Calculated properties

formula	space group	method	volume [Å³ per atom]
GaCu₂Ba	P6₃/mmc	r2SCAN	22.5
TlScO2	Pmmn	r2SCAN	16.0
Mn₂YH₆	F4̄3m	r2SCAN	8.2
Tl₉Tb	P4/mmm	r2SCAN	29.2
BiICl₂	Pnma	r2SCAN+D3	34.9
Li3TmCuO4	Pmm2	r2SCAN	10.8
Hg₂SeBr₂	I4̄m2	HSE06+D3	30.7
inverse spinel MgGa2O4	Imma	r2SCAN	10.1